DFT-HSE06 gives Au1 K1 S3(001) surface in C2/c (3.4-Å-thick slab) a calculated band gap of 3.27 eV.
DFT-PBEsol gives Mo3 Ta1(110) surface in Fm$\bar{3}$m (6.7-Å-thick slab) a calculated band gap of 0.00 eV.
r2SCAN+SOC predicts that Al1 Ca1 Pt1(010) surface in Pbcm (15.1-Å-thick slab) has a calculated band gap of 0.00 eV.
DFT-HSE06 predicts that Co1 Ru5(10$\bar{1}$0) surface in R32 (6.6-Å-thick slab) has a calculated band gap of 0.00 eV.
vdW-DF3-opt2 predicts that ordered NaGa$_{0.5}$Al$_{0.5}$O$_2$ in I$\bar{4}$ has a calculated band gap of 3.44 eV.
HSEsol predicts that Ni6 Se1 Sn1 Te1(100) surface in I4mm (7.4-Å-thick slab) has a calculated band gap of 0.00 eV.
DFT-r2SCAN gives Co1 Cu2 Ru1 Ti4(110) surface in P4mm (8.6-Å-thick slab) (remark: doubtful) a calculated band gap of 0.00 eV.
DFT-HSE06 predicts that Ge1 Pt1 Sb1(001) surface in P2$_1$/c (8.8-Å-thick slab) has a calculated band gap of 0.00 eV.
DFT-HSE06 gives a (001) film of GeO2 (about 10 Å thick, with Te for the outermost O) a calculated band gap of 0.00 eV.
DFT-r2SCAN gives F4 Nb1 O1 Tl1(100) surface in C2 (4.6-Å-thick slab) a calculated band gap of 4.54 eV.
r2SCAN+SOC gives Sc2 Y3(11$\bar{2}$0) surface in R$\bar{3}$m (3.4-Å-thick slab) a calculated band gap of 0.00 eV.
HISS predicts that Co2 Ni1 Si4 Ti2(11$\bar{2}$0) surface in P$\bar{3}$m1 (3.8-Å-thick slab) has a calculated band gap of 0.00 eV.
DFT-HSE06 predicts that a (11$\bar{2}$0) slab of Bi1 Li1 Sn3 Te5 (thickness: approx. 9 Å, indexing: ordered cell, substitution: Ge for outermost Sn) has a calculated band gap of 0.84 eV.
r2SCAN+D3(BJ) gives Bi2 Mg1 Te4 in R$\bar{3}$m a calculated band gap of 1.05 eV.
DFT-HSE06 gives the (010) surface of La2YRhPd2Sn3 in Amm2 (13.1 Å film) a calculated band gap of 0.00 eV.
DFT-HSE06 predicts that Au1 Bi2 Sb1(10$\bar{1}$0) surface in R$\bar{3}$m (6.2-Å-thick slab) has a calculated band gap of 0.00 eV.